Q: What does r2SCAN+U give for the (201) face of orthorhombic V3CaO7 in Pnma, no. 62 (terminated by O (out of VO) over O, CaO2, CaVO2, V (out of VO) and 2 O)?
A: The moment within spheres of topmost atoms (V) is 0.67 μB.

Q: What does r2SCAN+U+rVV10 give for the (001) surface of FeI2 in C2/m (ending in I over Fe)?
A: The moment within spheres of topmost atoms (Fe) is 3.63 μB.

Q: What does DFT-r2SCAN give for the (0001) face of trigonal IrSnCaO6 in P-31c, no. 163 (terminated by a half-occupied layer of Ca over 3 O)?
A: The moment within spheres of topmost atoms (Ir) is 1.04 μB.

Q: What does r2SCAN+U give for the (001) surface of YCrO3 in Pnma (ending in O over 2 O and Y)?
A: The moment within spheres of topmost atoms (Cr) is 2.27 μB.